Calculated properties

MgFeCl₆ [R-3, no. 148], spins ferromagnetic by PBEsol => volume 20.1 Å³/atom
ZrTi₄Se₁₀ [P-3m1, no. 164] by rVV10 => volume 23.1 Å³/atom
InSbTe₂ [C2/m, no. 12], at 1 GPa by PBEsol => volume 35.0 Å³/atom
LuFeGe₂ [Cmcm, no. 63], -3% biaxial strain in the (001) plane by r2SCAN => volume 16.9 Å³/atom
Mn₂C [P6₃/mmc, no. 194] by PET-OMat-S (machine-learned potential) => volume 8.9 Å³/atom
Mo3Co3Cu [R3m], at 4 GPa by SevenNet-0 (machine-learned potential) => volume 13.1 Å³/atom
PbSnCdSe₃ [I4mm, no. 107] by HSE06 => volume 27.0 Å³/atom
Mg₂Cd₃S₃Se₂ [Imm2, no. 44], -0.5% uniaxial strain along [001] by MACE-MPA-0 (machine-learned potential) => volume 26.5 Å³/atom
Mg₃In₂Ga₃ [Immm, no. 71] by PET-OMAD-S (machine-learned potential) => volume 20.3 Å³/atom
In₇Te [Fm-3m, no. 225] by MACE-MPA-0 (machine-learned potential) => volume 28.4 Å³/atom
Cu₂ZnGeTe₄ [Ama2, no. 40] by SG4 => volume 26.5 Å³/atom
V₂GaC MAX phase, -2.4% biaxial strain in the (10-10) plane by r2SCAN => volume 11.4 Å³/atom